{"formula": "ZrBr₃ (zirconium tribromide)", "sg": "P6₃/mcm, hexagonal", "xc": "r²SCAN+rVV10", "formation energy per atom [eV per atom]": -1.58, "measured": "formation enthalpy -636 kJ/mol, or -1.648 eV/atom (hexagonal, 298 K)"}